Simulation summary

Crystal & Symmetry & Functional & Frequency of the lowest Γ-point optical mode (negative values denote imaginary frequencies) [cm^-1] \\
\hline
Ni$_3$In$_2$ intermetallic & No. 166 & PET-OMat-S (machine-learned potential) & 79.38 \\